Simulation summary

At the r2SCAN level, RbLi₆NpO₆ (R3̄m, no. 166) shows a ΔEf of -2.39 eV atom⁻¹.
According to HSE06 with spin–orbit coupling, AgHg₂InSe₄ (I4̄2m, no. 121) has a hole effective mass along the heaviest direction of 0.80 mₑ, a m*_DOS,h of 0.60 mₑ and an effective DOS Nv (T = 300 K) of 1.2e+19 per cm³.
According to r2SCAN, YCo₂Ga (R3̄m, no. 166) has a spectral position of the reflectivity minimum of 700 nm and a reflectance at the dip minimum of 54 %.
At the HSE06 level, Ga₂CrMoO₆ (C2/c, no. 15) shows a calculated band gap Eg of 2.83 eV.
According to r2SCAN, MnNi₆Sb (P6̄m2, no. 187) has a net magnetic moment μ of 0.82 μB/atom.
According to r2SCAN, Rh2HfSn (I4/mmm) has a Bader volume averaged over Rh sites of 18.5 Å³, a Bader volume averaged over Hf sites of 12.7 Å³ and a Bader volume averaged over Sn sites of 17.1 Å³.
According to r2SCAN, GdPdTl (P-62m) has a ΔEf of -0.69 eV atom⁻¹.
According to r2SCAN, Ca2MgAu3Ga4 (P-4m2) has a N(EF) of 0.45 per eV per atom.